First-principles data

ωB97X-D3(BJ) predicts that the transition state of the gas-phase protolysis Sc(Me-amd)Cp2 + HCl → Sc(Me-amd)CpCl + CpH (singlet path; Me-amd: N,N'-dimethylacetamidinate) has an unsigned imaginary frequency νi of 944 cm⁻¹ and an overall charge on the first reactant's atoms by Hirshfeld (stockholder) partitioning of 0.10 e.

PBEsol ΔSCF on r²SCAN+rVV10 geometries gives a Si atom (bonded to 4 Cl, and to O of the surface) of intact adsorbed SiCl4 on hydroxylated monoclinic HfO2(001), with 7.6 bridging OH per nm² (coverage 0.95 per nm²) (remark: its lab check passed, but had no case like this) a Si 2p3/2 binding energy (referenced to the vacuum level of the adsorbate-free surface, calibrated to one measured line) of 108.35 eV.

HSE predicts that Al on Si's site near the interface of SiO2 on the polar faces of Al0.25Ga0.75N (5.9 Å into the amorphous SiO2 from interface 1, the metal face, (0001), of Al0.25Ga0.75N against SiO2, at a site bonded to 4 O) (remark: one site in one model; involves a charge at which the stack's own anions bond to each other; this method missed its lab check) has an effective correlation energy U_eff at charge state 0 of 0.53 eV.

HSE06+D3(BJ) gives interstitial H near the interface of amorphous Al2O3 on monolayer WSe2 (0.4 Å into the monolayer WSe2 from interface 2, bonded to 1 O at charge +1, bonded to 2 Al at charge -1) (remark: one site in one model; its depth differs with its charge; this method missed its lab check) a CTL (+1/-1) referenced to the VBM of single-layer WSe2 of 1.30 eV, an EC − ε(+1/-1) for monolayer WSe2 of 0.45 eV, a thermodynamic transition level ε(+1/-1) relative to the valence band maximum of amorphous Al2O3 of 3.49 eV and an Ec − E(+1/-1), amorphous Al2O3 of 1.94 eV.

r²SCAN+rVV10 predicts that the etch step *YF3 + *O + HF(g) + H2O(g) → *YF3-F + *O-H + H2O(g) (HF splitting its H-F bond over YF3 and O, with H2O as the proton's relay) on bixbyite Y2O3(111) with a fluorinated surface holding 9.3 F per nm² (computational cell spanning 1.94 nm² in the surface plane) (remark: the surface has many forms, and lower ones may exist) has a change in surface-normal dipole per cell at the TS vs. the pre-reaction surface (outward positive) of -0.25 e Å and a Δμ⊥ per cell (outward positive, post-step minus pre-step surface, any gas product gone) of -0.56 e Å.

HSE predicts that N on O's site in amorphous In-Zn oxide (In:Zn = 5:1) (at an O site originally bonded to In at 2.05 Å, In at 2.09 Å, In at 2.09 Å, Fermi level at the conduction band minimum, against ½N2 and ½O2) (remark: a learned potential made the glass; not checked against measurements, and a related check on crystals missed; one site in one model; may include the glass's own relaxation; includes a lasting rearrangement of the glass) has a formation energy of the defect in the +1 charge state of 4.56 eV and a formation energy of the defect in the -1 charge state of 3.89 eV.

harmonic transition-state theory on RPBE//rev-vdW-DF2 gives the dissociation of adsorbed SiH2I2 into adsorbed SiHI2 and H on the Si-terminated (111) surface of C54-phase TiSi2 with 8.8 preadsorbed Si atoms per nm² (1.36 nm² of surface per periodic cell) a log10 of the reverse rate coefficient in s⁻¹ per surface site at 300 °C, for unit coverages of the reacting species of -0.1 and a base-10 logarithm of the reactive sticking coefficient at 300 °C of -15.0.

r²SCAN+rVV10 predicts that the band of the O-H stretch of hydrogen-bonded OH bonded to three Al (the highest in wavenumber of 3 such; one mode per cell) at the reacting site after the step O-H* + SiMe3(NMe2) → O-SiMe3* + HNMe2 on hydroxylated α-Al2O3(1-102) (4.1 terminal OH/nm², 4.1 bridging OH/nm²) (cell covering 1.2 square nanometres) (remark: such values missed their lab check in r2SCAN+rVV10; the product may have lower forms) has an ω_harm of 2993 cm⁻¹ and a harmonic frequency with H replaced by D of 2185 cm⁻¹.